{"compound": "ordered Ba0.5Ca0.5AuAl", "space_group": "P-3m1", "method": "r2SCAN", "interband ε2 (0.5 eV)": 27, "interband ε2 (0.75 eV)": 16, "interband ε2 (1 eV)": 18, "interband ε2 (1.25 eV)": 23, "interband ε2 (1.5 eV)": 29, "interband ε2 (2 eV)": 17}
{"compound": "Mg3Li12Si4", "space_group": "I-43d", "method": "r2SCAN", "interband ε2 (3 eV)": 15, "interband ε2 (5 eV)": 5.3}